Simulation summary

Compound & Case & Theory & Remark & Result \\
\hline
amorphous 3:1:1 indium-gallium-zinc oxide & In atom (bonded to 5 O; 3.14 Å from the defect) at interstitial H (charge +1; as a hydroxyl; nearest metals Ga at 2.5 Å, Zn at 2.6 Å, In at 2.7 Å, In at 2.9 Å and In at 3.1 Å) & LAK on r2SCAN geometries & such values missed their lab check, which had only other elements; a learned potential made the glass & C_Q (e²qQ/h) of ¹¹⁵In 200 MHz \\
amorphous In-Zn oxide (In:Zn = 1:3) & In atom (bonded to 6 O; 2.53 Å from the defect) at interstitial H (charge +1; as a hydroxyl; nearest metals Zn at 2.4 Å, Zn at 2.4 Å, Zn at 2.4 Å, In at 2.5 Å and In at 2.7 Å) & LAK on r2SCAN geometries & such values missed their lab check, which had only other elements; a learned potential made the glass & C_Q (e²qQ/h) of ¹¹⁵In -211 MHz \\
amorphous InGaZnO4 generated with a cooling rate of 270 K/ps & In atom (bonded to 5 O; to 6 O without the defect; 2.82 Å from the defect) at an O vacancy (charge +2; the missing O was bonded to 2 In and 1 Ga; nearest metals Ga at 2.1 Å, In at 2.4 Å, In at 2.8 Å, Ga at 3.5 Å and In at 3.8 Å) & LAK on r2SCAN geometries & such values missed their lab check, which had only other elements; a learned potential made the glass; includes a lasting rearrangement of the glass & C_Q (e²qQ/h) of ¹¹⁵In -177 MHz \\
amorphous 3:1:2 indium-gallium-zinc oxide & In atom (bonded to 5 O at 2.09 to 2.27 Å), quenched sample no. 1, free of defects & LAK on r2SCAN geometries & such values missed their lab check, which had only other elements; a learned potential made the glass & C_Q (e²qQ/h) of ¹¹⁵In 251 MHz \\
amorphous 3:2:1 indium-gallium-zinc oxide & In atom (with a share of the trapped electrons; neighbours O at 2.13, 2.17 and 2.18 Å; nearest metal In at 2.87 Å; 2.81 Å from the defect) at interstitial H (charge -1; as a hydroxyl; nearest metals Zn at 2.5 Å, Ga at 2.5 Å, In at 2.7 Å, In at 2.8 Å and Ga at 3.0 Å) & LAK on r2SCAN geometries & such values missed their lab check, which had only other elements; a learned potential made the glass; metals trap two of the electrons, and in HSE06 such forms are almost never as stable as charge +1; the sign means little, as η is near 1 & C_Q (e²qQ/h) of ¹¹⁵In -253 MHz; asymmetry parameter of the nuclear quadrupole interaction 0.82 \\
amorphous In-Ga oxide (In:Ga = 1:1) & In atom (bonded to 6 O; to 7 O without the defect; 3.28 Å from the defect) at interstitial H (charge -1; as a hydroxyl; nearest metals Ga at 2.4 Å, Ga at 2.5 Å, In at 2.7 Å, In at 2.7 Å and Ga at 2.7 Å) & DFT (r2SCAN) & such values missed their lab check, which had only other elements; a learned potential made the glass; metals trap two of the electrons, and in HSE06 such forms are almost never as stable as charge +1; includes a lasting rearrangement of the glass & C_Q (e²qQ/h) of ¹¹⁵In -166 MHz; asymmetry parameter of the nuclear quadrupole interaction 0.30 \\
amorphous 4:1:1 indium-gallium-zinc oxide & In atom (bonded to 6 O; 3.74 Å from the defect) at interstitial H (charge -1; as a hydroxyl; nearest metals Ga at 2.5 Å, In at 2.6 Å, In at 2.7 Å, Ga at 2.8 Å and In at 3.1 Å) & DFT (r2SCAN) & such values missed their lab check, which had only other elements; a learned potential made the glass; metals trap two of the electrons, and in HSE06 such forms are almost never as stable as charge +1; includes a lasting rearrangement of the glass & C_Q (e²qQ/h) of ¹¹⁵In 152 MHz; asymmetry parameter of the nuclear quadrupole interaction 0.22 \\
amorphous In-Ga-Zn oxide (In:Ga:Zn = 2:1:3) & In atom (bonded to 5 O at 2.06 to 2.27 Å), defect-free, quenched sample 1 & DFT (r2SCAN) & such values missed their lab check, which had only other elements; a learned potential made the glass & C_Q (e²qQ/h) of ¹¹⁵In -232 MHz; asymmetry parameter of the nuclear quadrupole interaction 0.57 \\
amorphous 5:1:6 indium-gallium-zinc oxide & In atom (with a share of the trapped electrons; neighbours O at 2.11, 2.14, 2.22 and 2.28 Å; nearest metal In at 3.09 Å; 3.44 Å from the defect) at interstitial H (charge -1; as a hydroxyl; nearest metals In at 2.5 Å, In at 2.6 Å, Zn at 2.6 Å, Zn at 2.7 Å and In at 2.9 Å) & HSE06 on r2SCAN geometries & such values missed their lab check, which had only other elements; a learned potential made the glass; it may ionize in a larger cell; metals trap two of the electrons, and in HSE06 such forms are almost never as stable as charge +1; includes a lasting rearrangement of the glass; the sign means little, as η is near 1 & C_Q (e²qQ/h) of ¹¹⁵In 175 MHz; asymmetry parameter of the nuclear quadrupole interaction 0.97 \\
amorphous In-Ga-Zn oxide (In:Ga:Zn = 10:1:1) & In atom (bonded to 4 O; 3.11 Å from the defect) at an O vacancy (charge +2; the missing O was bonded to 3 In; nearest metals In at 2.3 Å, In at 2.3 Å, In at 2.5 Å, In at 3.1 Å and In at 3.2 Å) & HSE06 on r2SCAN geometries & such values missed their lab check, which had only other elements; a learned potential made the glass & C_Q (e²qQ/h) of ¹¹⁵In 181 MHz \\
a-InGaO (In:Ga = 2:1) & In atom (bonded to 7 O; 2.66 Å from the defect) at an O vacancy holding two H (charge +2; as one H on metal and a hydroxyl; the missing O was bonded to 4 In; nearest metals In at 2.1 Å, In at 2.2 Å, In at 2.3 Å, In at 2.6 Å and In at 3.6 Å) & HSE06 on r2SCAN geometries & such values missed their lab check, which had only other elements; a learned potential made the glass; the sign means little, as η is near 1 & C_Q (e²qQ/h) of ¹¹⁵In -300 MHz \\
amorphous 2:1:1 indium-gallium-zinc oxide & In atom (bonded to 5 O at 2.04 to 2.36 Å), quenched sample no. 4, free of defects & HSE06 on r2SCAN geometries & such values missed their lab check, which had only other elements; a learned potential made the glass & C_Q (e²qQ/h) of ¹¹⁵In -346 MHz \\
a-In2O3 & In atom (bonded to 5 O at 2.06 to 2.18 Å), quenched sample no. 1, free of defects & HSE06 on r2SCAN geometries & such values missed their lab check, which had only other elements; a learned potential made the glass & C_Q (e²qQ/h) of ¹¹⁵In 209 MHz \\
amorphous 1:1:2 indium-gallium-zinc oxide & In atom (bonded to 5 O; 3.92 Å from the defect) at interstitial H (charge -1; as a hydroxyl; nearest metals Zn at 2.3 Å, Zn at 2.4 Å, In at 2.5 Å, Zn at 2.8 Å and Zn at 3.1 Å) & HSE06 on r2SCAN geometries & such values missed their lab check, which had only other elements; a learned potential made the glass; metals trap two of the electrons, and in HSE06 such forms are almost never as stable as charge +1; the sign means little, as η is near 1 & C_Q (e²qQ/h) of ¹¹⁵In 224 MHz \\
amorphous 1:3:2 indium-gallium-zinc oxide & In atom (bonded to 6 O; 3.13 Å from the defect) at interstitial H (charge +1; as a hydroxyl; nearest metals Ga at 2.4 Å, Zn at 2.6 Å, In at 2.6 Å, Ga at 2.7 Å and Zn at 2.9 Å) & LAK on r2SCAN geometries & such values missed their lab check, which had only other elements; a learned potential made the glass & C_Q (e²qQ/h) of ¹¹⁵In -134 MHz \\
amorphous 4:2:3 indium-gallium-zinc oxide & In atom (bonded to 5 O at 2.03 to 2.22 Å), quenched sample no. 6, free of defects & HSE06 on r2SCAN geometries & such values missed their lab check, which had only other elements; a learned potential made the glass & C_Q (e²qQ/h) of ¹¹⁵In 208 MHz \\